r2SCAN+U gives LiNbO3-type FeInO$_3$ a largest site-resolved magnetic moment of 3.93 μB, a μ_0M_s of 0.00 T and an energetic preference for ferromagnetism over the lowest-lying alternative ordering of -162 meV per magnetic atom.